Computed values

crystal	symmetry	case	theory	remark	result
WO3	P63/mcm	P substituting for O (next to 1 W), 1 in 18	DD-r²SCANH	-	calculated energy separation between the highest filled and lowest empty states 1.555 eV; net spin magnetisation per cell 1 Bohr magnetons; highest spin magnetic moment among all atomic sites 0.362 Bohr magnetons
WCrCo₂	#123	Hf(W) defect, 1-in-8 replacement	DFT-r2SCAN	-	mean density of states in a window of roughly ±0.4 eV centred on EF 0.838 states/eV per atom
MnCoB₂(010) surface	#26	thickness t = 7.9 Å	DFT-HSE06	-	calculated Eg 0.00 eV
Cs4CdHgTe4	I222	-	DFT-HSE06	-	mixing enthalpy with respect to Ibam Cs₂CdTe₂ and Ibam Cs₂HgTe₂ 0.590 meV atom⁻¹
MnRuCoGa	#216	neutral Co(Mn) defect, 32-atom supercell, referenced to the pure elements	r²SCAN+rVV10	-	E_form 0.55 eV
SrBF₅	#38	-	GW (G0W0 from HSE06)	-	calculated Eg 11.35 eV
PbCd₅S₂Se₄	#8	neutral V(S) defect (3-fold site), 36-atom supercell, referenced to the pure elements	DFT-PBEsol	-	E_form 2.24 eV
SrMnSb₂(101) surface	#129	thickness t = 4.1 Å	DFT-r2SCAN	not the ground state	magnetic moment per atom 1.01 μB/atom